First-principles data

- amorphous InGaZnO4 surface model (OH coverage = 6.9 nm⁻²), band of the symmetric Mo-O stretch of O bonded to Mo (one mode per cell) at the reacting site before the step O-H* + O-MoO2Cl* → (O)2MoO2* + HCl (earlier: MoO2Cl2 binds at O-H and loses Cl as HCl), in-plane cell area of 1.2 nm²: r²SCAN+rVV10 (remark: not checked against measurements; one small patch, and a learned potential made the glass) absolute IR intensity A per cell (E-field perpendicular to the surface) 37 km/mol
- clean Si(001)-2×1, band of the antisymmetric Ge-H stretch of GeH2 bonded to two Ge (mixed with the antisymmetric Ge-H stretch of GeH2 bonded to Ge; one mode per cell) at the reacting site after the step Ge2H6(g) → Ge2H5* + H* (at the two atoms of one dimer (bare Si and bare Ge)), 2.4 nm² cell: r²SCAN+rVV10 (remark: not checked against measurements; the product may have lower forms) absolute IR intensity A per cell (E-field perpendicular to the surface) 52 km/mol
- hydroxylated α-cristobalite SiO2(101) (single silanols, 4.9 OH/nm²), band of the O-H stretch of weakly hydrogen-bonded OH bonded to Si (2 modes per cell) at the reacting site after the step Ta-O-H* + HfCl4 → Ta-O-HfCl3* + HCl (earlier: TaCl5 binds at O-H and loses Cl as HCl, then H2O replaces the grafted group's Cl with OH, releasing HCl (four times)), in-plane cell area of 1.6 nm²: PBEsol (remark: not checked against measurements; the product may have lower forms; rough, from few k-points) infrared intensity per cell, sum of the two in-plane polarizations 860 km/mol
- hydroxylated α-Al2O3(0001), with 15.3 bridging OH per nm², band of the antisymmetric C-H stretch of CH2 bonded to two C (mixed with the symmetric C-H stretch of CH3 bonded to C; one mode per cell) at the reacting site after the step O-H* + Ru(EtCp)2 → O-Ru(EtCp)* + EtCpH, 1.4 nm² cell: r²SCAN+rVV10 (remark: not checked against measurements; the product may have lower forms) absolute IR intensity A per cell (E-field perpendicular to the surface) 11 km/mol
- β-Si3N4(0001) (NH2: 6.0 nm⁻², NH: 6.0 nm⁻²), band of the scissor of NH2 bonded to Si (4 modes per cell) at the reacting site after the step N-H* + HfI4 → N-HfI3* + HI, in-plane cell area of 1.5 nm²: rev-vdW-DF2 (remark: not checked against measurements; the product may have lower forms) absolute IR intensity A per cell (E-field perpendicular to the surface) 63 km/mol
- (-111) facet of monoclinic HfO2 hydroxylated to 2.3 terminal and 2.3 bridging OH sites per nm², band of the bend of OH bonded to two Hf (mixed with the Si-O stretch of O bonded to Hf and Si; the higher in wavenumber of 2 such; one mode per cell) at the reacting site after the step O-H* + SiMe3Cl → O-SiMe3* + HCl, in-plane cell area of 1.3 nm²: rev-vdW-DF2 (remark: not checked against measurements; the product may have lower forms) absolute IR intensity A per cell (E-field perpendicular to the surface) 45 km/mol
- Mo(110) with no preadsorbed species, band of the rock of CH3 bonded to C (mixed with the wag of CH2 bonded to C and three Mo; C-C stretch of CH3 bonded to C; the higher in wavenumber of 2 such; one mode per cell) at the reacting site before the step Et* → CH2=CH2* + H* (earlier: Et is adsorbed alone), in-plane cell area of 1.1 nm²: r²SCAN+rVV10 (remark: not checked against measurements) absolute IR intensity A per cell (E-field perpendicular to the surface) 0.0 km/mol
- NH2/H-terminated AlN(10-10) (one NH2 on each surface Al, one H on each surface N), band of the antisymmetric Al-N stretch of NH bonded to three Al (2 modes per cell) at the reacting site after the step N-H* + N-Hf(NH2)3* → (N)2Hf(NH2)2* + NH3 (earlier: HfCl4 binds at N-H and loses Cl as HCl, then NH3 replaces the grafted group's Cl with NH2, releasing HCl (three times)), in-plane cell area of 0.9 nm²: r²SCAN+rVV10 (remark: not checked against measurements; the product may have lower forms; less sure, as it couples to atoms that were held) absolute IR intensity A per cell (E-field perpendicular to the surface) 2.3 km/mol
- bare buckled-dimer Ge(100)-p(2×2) surface, band of the rock of CH3 bonded to C (mixed with the N-C stretch of CH2 bonded to C and N; C-C stretch of CH3 bonded to C; the 2nd highest in wavenumber of 3 such; one mode per cell) at the reacting site after the step Hf(NEtMe)4 → Hf(NEtMe)3* + NEtMe*, in-plane cell area of 1.3 nm²: PBEsol (remark: not checked against measurements; another conformer than in r2SCAN+rVV10; the product may have lower forms) absolute IR intensity A per cell (E-field perpendicular to the surface) 4.9 km/mol
- Al(111) with no preadsorbed species, band of the antisymmetric C-H stretch of CH3 bonded to N (4 modes per cell) at the reacting site before the step SiMe3* → SiMe2* + Me* (earlier: SiMe3(NMe2) dissociates at its bond to NMe2), in-plane cell area of 1.1 nm²: rev-vdW-DF2 (remark: not checked against measurements) absolute IR intensity A per cell (E-field perpendicular to the surface) 9.7 km/mol
- Ir(111) with no preadsorbed species, band of the bend of CH bonded to two C and Co (the 5th highest in wavenumber of 6 such; 2 modes per cell) at the reacting site after the step CoCp(CO)2 → Co(C5H5)(CO)* + CO*, in-plane cell area of 1.0 nm²: PBEsol (remark: not checked against measurements; the product may have lower forms) absolute IR intensity A per cell (E-field perpendicular to the surface) 1.8 km/mol
- H/diamond(111) (one H on each outermost C), band of the bend of CH bonded to three C (mixed with the motion of the slab's own bonds; 8 modes per cell) at the reacting site after the step C-H* + Hf(NMe2)4 → C-Hf(NMe2)3* + HNMe2, in-plane cell area of 0.9 nm²: PBEsol (remark: not checked against measurements; the product may have lower forms) absolute IR intensity A per cell (E-field perpendicular to the surface) 0.6 km/mol